According to ωB97M-V/SMD//B3LYP-D4, the 3rd TS for Si-Ge cleavage with OH⁻(aq) as the etching species and the Si(GeH<sub>3</sub>)(OH)<sub>2</sub>-GeH<sub>3</sub> cluster standing in for SiGe (4 further explicit waters, etchant at 1 mol/L, associative path; at this point: H transfer) has an intrinsic atomic orbital partial charge on the central silicon atom of 1.53 e and a q<sub>IAO</sub>(leaving Ge) of -0.09 e.

At the r2SCAN+rVV10 level, a C atom (bonded to 3 F, and to Ru of the surface) of intact adsorbed CF3 on Ru(0001)-(2×2) with 0.25 ML of O in hcp sites (coverage 0.99 per nm²) shows an internuclear distance of the carbon-fluorine bond of 1.37 angstrom, an adsorbate–surface C–Ru bond length of 2.12 angstrom and a Δz above the uppermost heavy atom of the adsorbate-free surface of 0.9 angstrom.

According to HISS, interstitial H near the interface of Al2O3 on Al0.25Ga0.75N(0001) (4.6 Å into the amorphous Al2O3 from interface 2, the N face, (000-1), of Al0.25Ga0.75N against Al2O3, bonded to 1 O at charge +1, bonded to 2 Al at charge -1) (remark: one site in one model; its depth differs with its charge; the same calculation in HSE06 missed its lab check) has a (+1/-1) charge transition level above the VBM of Al<sub>0.25</sub>Ga<sub>0.75</sub>N of 3.66 eV.

At the r2SCAN meta-GGA level, the (101) surface plane of HfO<sub>2</sub> (hafnia) in P2<sub>1</sub>/c (baddeleyite structure, axes a < b < c, β = 100°, 16.8 Å slab, relaxed in the 1×1 cell, cut between atomic planes 1.10 Å apart, with O outermost on both sides, for the Hf atom 0.61 Å below the outermost atom) shows a vertical shift from the bulk lattice site (positive towards the vacuum) of -0.23 angstrom, a lateral displacement relative to the bulk-terminated position of 0.18 angstrom, a Bader effective charge Q of 2.53 e and a shortest Hf-O interatomic distance of 1.949 angstrom.

According to r2SCAN meta-GGA, an NbOI2-type monolayer of NbOFCl (F above, Cl below) (relaxed from a polar start) (remark: not checked against measurements; another form is lower than the polar one) has a VB edge position relative to E<sub>vac</sub> on the upper side of -6.646 eV and an E<sub>CBM</sub> − E<sub>vac</sub> (top side) of -5.861 eV.

According to r2SCAN+rVV10, the reaction Ge-H* + AlCl3 → Ge-Cl* + AlHCl2 (ligand's swap with surface hydrogen) on Ge(100)-2×1 with both atoms of every dimer capped by a single H (1.28 nm² cell) has a ZPE shift of the forward reaction barrier, from the adsorbed state of -0.02 eV, a ZPE correction to the transition state energy, referenced to the separated reactants of 0.00 eV, a zero-point vibrational energy (ZPVE) correction to the adsorption energy of the reactant before it reacts of 0.02 eV and a ΔE<sub>ZPE</sub> of the overall reaction, from separated reactants to separated products of -0.03 eV.

According to RPBE//rev-vdW-DF2, HCOOH* dissociation into HCO* and OH* on Ir(211) with 9.1 preadsorbed CO per nm² (1.09 nm² cell) (remark: the reactant is unbound in this method, so this means little) has a barrier height from the adsorbed reactant to the transition state of 1.53 eV.

According to HISS, a V<sub>N</sub>-Hf<sub>Al</sub> pair in wurtzite aluminum nitride (net spin 2 μB at charge 0 and 1 μB at charge -1) (remark: such values missed their lab check) has a FWHM at 0 K of the luminescence from electron capture by a centre of charge 0 of 0.52 eV and a photoluminescence linewidth at 0 K for recombination of a valence-band hole with the defect in charge state -1 of 0.54 eV.

According to PBE0-D3(BJ)//ωB97X-D3(BJ), the gas-phase reaction Hf(CH3O)(MeCp)2(CH3) + cyclo[CH2SiH2CH2SiH2] → Hf(CH2SiH2CH2SiH2(cyclo[CHCHCHCHC(CH3)]))(CH3O)(MeCp)(CH3) (second reactant: a molecular model of a carbosilane ring of two Si; surface modeled: a low-k organosilicate) (remark: not checked against measurements) has a H(products) − H(reactants) at 298 K of 31.6 kJ mol⁻¹.

According to DFT (PBEsol), zb-Al<sub>0.67</sub>Sc<sub>0.33</sub>N:Ca,Si with Ca on 8.33% and Si on 8.33% of cation sites (stress-free, one quasi-random Al24Sc16Si4Ca4N48 cell) (remark: not checked against measurements) has an E − E<sub>wz</sub> of 84.6 meV per formula unit.

At the HSE06 hybrid DFT level, interstitial Ta in 4H-SiC in P63mc (4H polytype, charge +2, spin 1/2, about Cs symmetry, nucleus: C with 4 Si at 1.86 to 2.06 Å and 1 Ta at 2.19 Å, 2.19 Å from the atom with the most spin, mean of 2 alike) shows a principal ¹³C hyperfine coupling constant of smallest magnitude of -4.48 MHz, an intermediate-magnitude principal value of the ¹³C hyperfine tensor of -5.04 MHz, a ¹³C hyperfine tensor eigenvalue with the largest absolute value of 11.1 MHz and a core spin-polarisation contribution to the ¹³C Fermi contact term of -5.80 MHz.

At the PBEsol on HSE06 geometries level, a Mn<sub>Ga</sub>-B<sub>Ga</sub> pair in hexagonal gallium nitride (charge +1, spin 3/2, about C1 symmetry, nucleus: Ga with 4 N at 1.94 to 1.98 Å, 3.12 Å from the atom with the most spin) (remark: the isotropic part lacks core polarization) shows a Fermi contact term for ⁶⁹Ga of 30.5 MHz and a dipolar hyperfine coupling T(⁶⁹Ga) (A∥ = A<sub>iso</sub> + 2T) of 1.94 MHz.